Calculated properties

TaSnS₄ [P6̄m2]; rev-vdW-DF2; mean atomic volume 21.0 Å3/atom